PBEsol on HSE06 geometries gives the Si_{Al}–B_{Al} complex in wurtzite AlN (charge 0, spin 1/2, about C1 symmetry, nucleus: Al with 4 N at 1.89 to 1.94 Å, 3.09 Å from the atom with the most spin) (remark: the isotropic part lacks core polarization) a ²⁷Al isotropic hyperfine coupling constant of 34.9 MHz and a ²⁷Al anisotropic hyperfine constant b (A∥ = a + 2b) of 1.84 MHz.